Simulation summary

amorphous In-Ga-O with In:Ga = 1:5, Ga atom (bonded to 6 O; 3.52 Å from the defect) at interstitial H (charge -1; as H on metal; nearest metals Ga at 1.6 Å, In at 2.5 Å, Ga at 3.0 Å, Ga at 3.2 Å and Ga at 3.5 Å)
functional: HSE06 on r2SCAN geometries
remark: such values missed their lab check; a learned potential made the glass; usually not the lowest form at this charge
quadrupole interaction constant C_Q of the ⁷¹Ga nucleus: -13.1 MHz

a-InGaZnO (In:Ga:Zn = 1:3:2), Ga atom (bonded to 4 O at 1.83 to 1.88 Å), no defects, quench #3
functional: r2SCAN with semicore states
remark: such values missed their lab check; a learned potential made the glass
quadrupole interaction constant C_Q of the ⁷¹Ga nucleus: 22.1 MHz

InGaZnO4 in a low-density amorphous state at 4.75 g/cm³, Ga atom (bonded to 5 O; to 4 O without the defect; 2.75 Å from the defect) at an O vacancy (charge +2; the missing O was bonded to 1 In and 2 Ga; nearest metals In at 2.0 Å, Ga at 2.7 Å, Ga at 3.0 Å, Ga at 3.2 Å and Ga at 3.7 Å)
functional: LAK on r2SCAN geometries
remark: such values missed their lab check; a learned potential made the glass; includes a lasting rearrangement of the glass
quadrupole interaction constant C_Q of the ⁷¹Ga nucleus: -15.1 MHz

amorphous Ga-Zn-O with Ga:Zn = 1:5, Ga atom (bonded to 4 O; 3.27 Å from the defect) at interstitial H (charge -1; as H on metal; nearest metals Zn at 1.7 Å, Zn at 2.0 Å, Zn at 2.2 Å, Zn at 3.0 Å and Ga at 3.2 Å)
functional: HSE06 on r2SCAN geometries
remark: such values missed their lab check; a learned potential made the glass; usually not the lowest form at this charge
quadrupole interaction constant C_Q of the ⁷¹Ga nucleus: 16.8 MHz

Ga2O3 in the amorphous state, Ga atom (bonded to 4 O; 2.54 Å from the defect) at an O vacancy holding two H (charge +2; as one H on metal and a hydroxyl; the missing O was bonded to 3 Ga; nearest metals Ga at 1.8 Å, Ga at 1.9 Å, Ga at 2.4 Å, Ga at 3.1 Å and Ga at 3.5 Å)
functional: r²SCAN
remark: such values missed their lab check; a learned potential made the glass
quadrupole interaction constant C_Q of the ⁷¹Ga nucleus: 8.2 MHz
EFG asymmetry parameter η: 0.82

amorphous Ga-Zn oxide (Ga:Zn = 2:1), Ga atom (bonded to 4 O; 2.37 Å from the defect) at an O vacancy holding one H (charge +1; as H on metal; the missing O was bonded to 2 Ga and 2 Zn; nearest metals Ga at 1.8 Å, Zn at 2.1 Å, Ga at 2.4 Å, Zn at 2.6 Å and Ga at 3.4 Å)
functional: HSE06 on r2SCAN geometries
remark: such values missed their lab check; a learned potential made the glass; the sign means little, as η is near 1
quadrupole interaction constant C_Q of the ⁷¹Ga nucleus: -24.6 MHz

amorphous In-Ga-Zn oxide (In:Ga:Zn = 1:2:1), Ga atom (bonded to 4 O; 3.41 Å from the defect) at interstitial H (charge -1; as a hydroxyl; nearest metals Zn at 2.4 Å, Ga at 2.5 Å, Zn at 2.6 Å, Ga at 2.7 Å and Zn at 2.7 Å)
functional: r²SCAN
remark: such values missed their lab check; a learned potential made the glass; it may ionize in a larger cell; metals trap two of the electrons, and in HSE06 such forms are almost never as stable as charge +1
quadrupole interaction constant C_Q of the ⁷¹Ga nucleus: 21.5 MHz
EFG asymmetry parameter η: 0.59

a-InGaZnO (In:Ga:Zn = 2:2:1), Ga atom (bonded to 4 O at 1.85 to 1.90 Å) (the higher in coupling of 2 such), no defects, quench #7
functional: r2SCAN with semicore states
remark: such values missed their lab check; a learned potential made the glass
quadrupole interaction constant C_Q of the ⁷¹Ga nucleus: 14.3 MHz

a-InGaZnO (In:Ga:Zn = 3:1:2), Ga atom (bonded to 4 O at 1.80 to 1.88 Å), no defects, quench #5
functional: r2SCAN with semicore states
remark: such values missed their lab check; a learned potential made the glass
quadrupole interaction constant C_Q of the ⁷¹Ga nucleus: 16.4 MHz

amorphous In-Ga-Zn oxide (In:Ga:Zn = 2:1:1), Ga atom (bonded to 4 O; 3.90 Å from the defect) at interstitial H (charge -1; as H on metal; nearest metals Zn at 1.6 Å, Zn at 1.7 Å, In at 2.6 Å, Ga at 2.9 Å and Zn at 3.2 Å)
functional: HSE06 on r2SCAN geometries
remark: such values missed their lab check; a learned potential made the glass; usually not the lowest form at this charge; includes a lasting rearrangement of the glass
quadrupole interaction constant C_Q of the ⁷¹Ga nucleus: -9.0 MHz

a-InGaZnO (In:Ga:Zn = 2:1:2), Ga atom (bonded to 5 O; 3.61 Å from the defect) at an O vacancy (charge 0; the missing O was bonded to 1 In, 1 Ga and 1 Zn; nearest metals Ga at 1.6 Å, Zn at 1.6 Å, In at 2.0 Å, In at 3.5 Å and Ga at 3.6 Å)
functional: HSE06 on r2SCAN geometries
remark: such values missed their lab check; a learned potential made the glass
quadrupole interaction constant C_Q of the ⁷¹Ga nucleus: 13.2 MHz

amorphous In-Ga-O with In:Ga = 1:1, Ga atom (bonded to 5 O; 3.97 Å from the defect) at an O vacancy (charge 0; the missing O was bonded to 1 In and 2 Ga; nearest metals Ga at 1.7 Å, Ga at 1.7 Å, In at 2.5 Å, In at 2.9 Å and Ga at 3.2 Å)
functional: HSE06 on r2SCAN geometries
remark: such values missed their lab check; a learned potential made the glass
quadrupole interaction constant C_Q of the ⁷¹Ga nucleus: -23.1 MHz

a-InGaZnO (In:Ga:Zn = 1:1:4), Ga atom (bonded to 4 O; 3.48 Å from the defect) at interstitial H (charge -1; as a hydroxyl; nearest metals In at 2.4 Å, Zn at 2.5 Å, In at 2.6 Å, Zn at 2.6 Å and Ga at 3.5 Å)
functional: HSE06 on r2SCAN geometries
remark: such values missed their lab check; a learned potential made the glass; it may ionize in a larger cell; metals trap two of the electrons, and in HSE06 such forms are almost never as stable as charge +1; the sign means little, as η is near 1
quadrupole interaction constant C_Q of the ⁷¹Ga nucleus: -17.7 MHz

a-InGaZnO (In:Ga:Zn = 1:4:1), Ga atom (bonded to 4 O at 1.82 to 1.95 Å), no defects, quench #1
functional: LAK on r2SCAN geometries
remark: such values missed their lab check; a learned potential made the glass
quadrupole interaction constant C_Q of the ⁷¹Ga nucleus: 14.3 MHz

a-InGaZnO (In:Ga:Zn = 3:1:1), Ga atom (bonded to 4 O at 1.81 to 1.87 Å) (the higher in coupling of 2 such), no defects, quench #3
functional: LAK on r2SCAN geometries
remark: such values missed their lab check; a learned potential made the glass
quadrupole interaction constant C_Q of the ⁷¹Ga nucleus: 12.6 MHz

a-InGaZnO (In:Ga:Zn = 5:1:3), Ga atom (bonded to 4 O; 2.45 Å from the defect) at interstitial H (charge -1; as a hydroxyl; nearest metals Ga at 2.4 Å, Ga at 2.5 Å, In at 2.6 Å, Zn at 3.0 Å and In at 3.1 Å)
functional: HSE06 on r2SCAN geometries
remark: such values missed their lab check; a learned potential made the glass; it may ionize in a larger cell; metals trap two of the electrons, and in HSE06 such forms are almost never as stable as charge +1; includes a lasting rearrangement of the glass; the sign means little, as η is near 1
quadrupole interaction constant C_Q of the ⁷¹Ga nucleus: -17.2 MHz